transition-state theory on optB88-vdW//r2SCAN+rVV10 run on a-Al2O3 with an OH site density of 7.2 sites/nm², reaction O-H* + MoCl5 → O-MoCl4* + HCl at a full inhibitor layer of HCOOH (bound by HCOOH + OH* → CHO2* + H2O; 4.5 per nm²), lateral cell area 1.11 nm², under 10 Pa of gas (remark: not checked against measurements; an unconfirmed saddle; one patch of a glass that a learned potential made; other bonds change too; the slab has a lower form; with estimated vibrations) finished: log10 of net reaction events per site per second at 250 °C, disregarding competing reactions = -9.1, log10 of net reaction events per site per second at 400 °C, disregarding competing reactions = -7.3, log10 of net reaction events per site per second at 550 °C, disregarding competing reactions = -6.2